Q: What does PBE give for LiNbO3 (lithium metaniobate) in #38?
A: The theoretical band-gap energy is 2.38 eV.
Experimentally, LiNbO3 (trigonal, R3c) has a band gap of 4.0 eV.

Q: What does GFN1-xTB (tight binding) give for ordered MoS0.25Se1.75 in #8 (-0.8% [010] uniaxial strain) (remark: doubtful: it relaxed to a cell whose proportions differ from the given one's by over 8%)?
A: The theoretical band-gap energy is 0.98 eV.